Simulation summary

WC gives Mg5Pd3ScZn3 (Imm2) a volume of 16.5 Å³/atom. r2SCAN meta-GGA predicts that BrTeY (P4/nmm) (remark: doubtful: two programs disagree under PBEsol) has a lattice thermal conductivity along the c axis at 300 K of 1.400 W/(m K). r2SCAN meta-GGA predicts that CoW2 (I4/mcm) has a lowest optical phonon at the zone centre (negative if imaginary) of 37.10 cm⁻¹. HSE06 hybrid DFT gives CaAuP (P63/mmc) a computed band gap of 0.00 eV. r2SCAN meta-GGA predicts that CdNbNi2 (P4/mmm) has a lowest optical phonon at the zone centre (negative if imaginary) of 112.5 cm⁻¹. PET-OMat-S (machine-learned potential) gives Cr5W3 (P4/mmm) (constrained to the V3Cr5 lattice) a lowest optical phonon at the zone centre (negative if imaginary) of 78.52 cm⁻¹. PET-OMAD-S (machine-learned potential) gives CdPb2SeTe2 (I-4m2) (on the lattice of CdHg2SeTe2) (remark: without LO-TO splitting) a highest zone-center phonon of 204 cm-1. r2SCAN meta-GGA predicts that MoTaW4 (Cmmm) has a density of states within about 0.2 eV of the Fermi level of 0.364 states/eV per atom, a Drude plasma energy (mean over directions) of 6.690 eV and a resistivity times mean free path, ρλ (mean over directions) of 10.18 10⁻¹⁶ Ω m². HSE06+D3(BJ) gives Ca4I5Cl3 (Cm) a formation energy of -2.34 eV/atom. r²SCAN+D3(BJ) predicts that Al2InSb3 (Pmn21) (remark: doubtful: it includes the strain energy of another functional's geometry) has a formation energy of -0.21 eV/atom. MACE-MPA-0 (machine-learned potential) gives CGa2Nb6 (P4/mmm) a shear modulus (Hill average) of 64.92 GPa, a Young's modulus (Hill average) of 175.3 GPa, an elastic constant C11 of 289.3 GPa, an elastic constant C12 of 131.6 GPa, an elastic constant C13 of 170.4 GPa and an elastic constant C33 of 237.1 GPa. GFN1-xTB (tight binding) gives O5PbTi2 (Pmmn) (P = 3 GPa) a computed smallest direct gap of 1.540 eV. DFT (PBEsol) gives WTaNb2C2 (P3m1) a resistivity times mean free path, ρλ (in the basal plane) of 14.74 10⁻¹⁶ Ω m², a resistivity times mean free path, ρλ (along c) of 13.39 10⁻¹⁶ Ω m², a Poisson's ratio (Hill average) of 0.284, a longitudinal speed of sound in a polycrystal of 6.104 km/s, a transverse speed of sound in a polycrystal of 3.351 km/s and an elastic Debye temperature of 468.7 K. rev-vdW-DF2 gives gamma-InSe (R3m) (+3% uniaxial strain along [1-100], other dimensions held) an energy relative to the unstrained cell of 4.653 meV/atom and a uniaxial stress, positive in tension of 1.746 GPa. HISS gives C3CrSiTi (P3m1) (constrained to the WTiSiC3 lattice) (remark: doubtful) a computed band gap of 0.63 eV. HSE06 hybrid DFT predicts that GeW2 (P-3m1) has a formation energy of 0.35 eV/atom. HSE06 hybrid DFT gives YTi2N3 (P-3m1) (remark: doubtful: it includes the strain energy of another functional's geometry) a formation energy of -1.73 eV/atom. DFT (PBEsol) gives Ga2MgS4 (Cmcm) (remark: without LO-TO splitting) a highest zone-center phonon of 355 cm-1. r2SCAN meta-GGA predicts that S2ScY (P4/mmm) has a bulk modulus of 101 GPa. LAK gives PdGa2 (Fm-3m) a formation energy of -0.35 eV/atom. r²SCAN+rVV10 gives AgRh2Y3 (P4/mmm) a computed band gap of 0.00 eV. r2SCAN meta-GGA gives Cl2HRb3 (P-3m1) (remark: doubtful) a hole mass (harmonic mean over directions) of 7.540 m_e. TPSS predicts that IrMgMoRu (F-43m) (constrained to the MgTaRuIr lattice) has a magnetic moment of 0.00 μB/atom. DFT (PBEsol) gives Eu2O2Se (P-3m1) ([11-20] axis strained by -3%, remaining dimensions unchanged) a lowest optical phonon at the zone centre (negative if imaginary) of 99.17 cm⁻¹.